DFT results

AlH<sub>3</sub>(N(CH<sub>3</sub>)<sub>3</sub>)* → AlH<sub>3</sub>* + N(CH<sub>3</sub>)<sub>3</sub>* on the Pt(111) surface | rev-vdW-DF2 (remark: this method puts whole depositions too far uphill) | reaction energy at infinite separation of the adsorbed species -3.07 eV
amorphous gallium zinc oxide with an atomic Ga:Zn ratio of 1:1, O atom (bonded to 3 Ga; 2.97 Å from the defect) at an O vacancy (charge 0; the missing O was bonded to 2 Ga and 1 Zn; nearest metals Ga at 1.5 Å, Ga at 1.7 Å, Ga at 3.5 Å, Ga at 3.6 Å and Zn at 3.6 Å) | HSE06 on r²SCAN geometries (remark: such values missed their lab check; a learned potential made the glass; includes a lasting rearrangement of the glass) | electric quadrupole coupling constant C_Q of the O-17 nucleus 5.67 MHz
Ba-substituted perovskite SrTiO<sub>3</sub> (4 Ba on Sr sites per 8 formula units), one quasi-random cell, (110) film at 0% biaxial strain, space group Cc, pseudocubic axes a ≤ b, single domain at 0 K and fixed strain | DFT (PBEsol) (remark: the same calculation in r2SCAN+rVV10 missed its lab check; for one orientation of the dopants; seems to include a switch that may be irreversible; the cell is polar, so this may be a frozen ferroelectric's response; omits the quantum motion that keeps real SrTiO3 non-polar) | out-of-plane ε<sub>r</sub> between E = −1 and +1 MV/cm 341 | polarisation response to a 1 MV/cm field normal to the film, in the less polarisable sense 6.00 μC/cm2 | out-of-plane energy storage density at 1 MV/cm (stiffer polarity) 2.80 J/cm³
polar orthorhombic Hf<sub>0.5</sub>Zr<sub>0.5</sub>O<sub>2</sub> with Sn substituting for 6.25% of the cations, ε = -2% (biaxial), (001) film, Hf<sub>15</sub>Zr<sub>15</sub>Sn<sub>2</sub>O<sub>64</sub> SQS supercell, uniform P reversal along the tetragonal-mediated path | r2SCAN meta-GGA (remark: not checked against measurements) | polarization reversal barrier 67.6 meV per formula unit | reaction energy of polarization switching, E<sub>final</sub> − E<sub>initial</sub>, without dopant rearrangement 1.1 meV per formula unit | half of the polarisation reversal 2P_s along the c-axis 57.5 μC/cm2